Calculated properties

r2SCAN+U predicts that V5MnO12 (No. 6) has a min. optical phonon freq. (Γ point) of 90 cm^-1.

r2SCAN predicts that NiSrH3 (No. 221) has a min. optical phonon freq. (Γ point) of 157 cm^-1 and a highest Γ-point phonon frequency without LO–TO splitting of 1056 cm^-1.

r2SCAN+rVV10 predicts that Mg3K2Te4 (No. 1) has a min. optical phonon freq. (Γ point) of 43 cm^-1, a max. Gamma-point phonon frequency (incl. LO/TO splitting) of 319 cm^-1 and an average frequency of the IR-active modes of 83 cm^-1.

r2SCAN gives RuTiYO6 (No. 12) a min. optical phonon freq. (Γ point) of 41 cm^-1.

r2SCAN predicts that D023 Ag3Mg (No. 139) has a min. optical phonon freq. (Γ point) of 77 cm^-1 and a highest Γ-point phonon frequency without LO–TO splitting of 219 cm^-1.

r2SCAN+rVV10 gives Zr3SeS5 (No. 62) a min. optical phonon freq. (Γ point) of 14 cm^-1, a max. Gamma-point phonon frequency (incl. LO/TO splitting) of 405 cm^-1, a birefringence Δn at zero frequency of 3.58 and an ω_min of the polar optical modes of 96 cm^-1.

r2SCAN+U gives NbFeBiNaO6 (No. 146) a min. optical phonon freq. (Γ point) of 102 cm^-1.

r2SCAN+rVV10 predicts that Ca2Sr2Li2Ge2Te4Se3 (No. 166) has a min. optical phonon freq. (Γ point) of 28 cm^-1, a max. Gamma-point phonon frequency (incl. LO/TO splitting) of 345 cm^-1 and an average frequency of the IR-active modes of 50 cm^-1.

r2SCAN+rVV10 gives rambergite (MnS) a min. optical phonon freq. (Γ point) of 60 cm^-1.

r2SCAN gives V3Ta3Ti2O16 (No. 1) a min. optical phonon freq. (Γ point) of 78 cm^-1.

r2SCAN+rVV10 predicts that SrSi2O5 (No. 62) has a min. optical phonon freq. (Γ point) of 38 cm^-1 and a max. Gamma-point phonon frequency (incl. LO/TO splitting) of 1178 cm^-1.

PBEsol predicts that BaAg8 (Imm2) has a min. optical phonon freq. (Γ point) of 24 cm^-1, a highest Γ-point phonon frequency without LO–TO splitting of 200 cm^-1 and a vibrational frequency of barium moving in phase with its own copies of 56 cm^-1.